When Ta in place of one Si atom 0.4 Å below the Si-terminated NbSi2(10-12) surface is calculated with rev-vdW-DF2, the height of the tantalum atom over the uppermost atoms of the pristine surface is -0.09 angstrom, the Ta off-centering distance is 0.44 angstrom, the d_min(Ta–Si) is 2.58 angstrom, the d_min(Ta–Nb) is 2.70 angstrom, the atoms-in-molecules (AIM) charge of tantalum is 0.39 e and the Δr_max (host atoms) is 0.83 angstrom. When one Ta-for-Si substitution 2.5 Å deep in tetragonal WSi2(112) with Si termination is calculated with rev-vdW-DF2, the height of the tantalum atom over the uppermost atoms of the pristine surface is -2.42 angstrom, the Ta off-centering distance is 0.13 angstrom, the d_min(Ta–Si) is 2.65 angstrom, the d_min(Ta–W) is 2.66 angstrom, the atoms-in-molecules (AIM) charge of tantalum is 0.88 e and the Δr_max (host atoms) is 0.49 angstrom. We ran rev-vdW-DF2 on Ta substituting for one Pd atom in the first layer of the Pd(111) surface and found that its height of the tantalum atom over the uppermost atoms of the pristine surface is -0.22 angstrom, its Ta off-centering distance is 0.22 angstrom, its d_min(Ta–Pd) is 2.57 angstrom, its atoms-in-molecules (AIM) charge of tantalum is 1.48 e and its Δr_max (host atoms) is 0.08 angstrom. When Ta in place of one Al atom in the top plane of the Al-terminated RuAl(100) surface is calculated with rev-vdW-DF2, the height of the tantalum atom over the uppermost atoms of the pristine surface is 0.09 angstrom, the Ta off-centering distance is 0.09 angstrom, the d_min(Ta–Ru) is 2.49 angstrom, the d_min(Ta–Al) is 2.94 angstrom, the atoms-in-molecules (AIM) charge of tantalum is 0.84 e and the Δr_max (host atoms) is 0.07 angstrom. We ran rev-vdW-DF2 on a single Ta-for-Ni substitution 0.7 Å under the terminating Si plane of NiSi2(111) and found that its height of the tantalum atom over the uppermost atoms of the pristine surface is -0.35 angstrom, its Ta off-centering distance is 0.37 angstrom, its d_min(Ta–Si) is 2.55 angstrom, its atoms-in-molecules (AIM) charge of tantalum is 0.77 e and its Δr_max (host atoms) is 0.49 angstrom. We ran rev-vdW-DF2 on Ta_Si in CoSi(100) (Co/Si-terminated, site depth 0.6 Å) and found that its height of the tantalum atom over the uppermost atoms of the pristine surface is -0.57 angstrom, its Ta off-centering distance is 0.07 angstrom, its d_min(Ta–Co) is 2.36 angstrom, its d_min(Ta–Si) is 2.73 angstrom, its atoms-in-molecules (AIM) charge of tantalum is 1.10 e and its Δr_max (host atoms) is 0.14 angstrom. When substitutional Ta at a lattice site 2.2 Å below the stepped Rh(211) surface is calculated with rev-vdW-DF2, the height of the tantalum atom over the uppermost atoms of the pristine surface is -2.14 angstrom, the Ta off-centering distance is 0.10 angstrom, the d_min(Ta–Rh) is 2.58 angstrom, the atoms-in-molecules (AIM) charge of tantalum is 1.48 e and the Δr_max (host atoms) is 0.06 angstrom. When Pt(111) with one Pt atom 4.6 Å below the surface replaced by Ta is calculated with rev-vdW-DF2, the height of the tantalum atom over the uppermost atoms of the pristine surface is -4.54 angstrom, the Ta off-centering distance is 0.03 angstrom, the d_min(Ta–Pt) is 2.73 angstrom, the atoms-in-molecules (AIM) charge of tantalum is 1.72 e and the Δr_max (host atoms) is 0.04 angstrom. When substitutional Ta on one Al site 5.4 Å below the Al-terminated Al3Ti(110) surface is calculated with rev-vdW-DF2, the height of the tantalum atom over the uppermost atoms of the pristine surface is -5.31 angstrom, the Ta off-centering distance is 0.05 angstrom, the d_min(Ta–Al) is 2.75 angstrom, the d_min(Ta–Ti) is 2.83 angstrom, the atoms-in-molecules (AIM) charge of tantalum is -0.85 e and the Δr_max (host atoms) is 0.09 angstrom.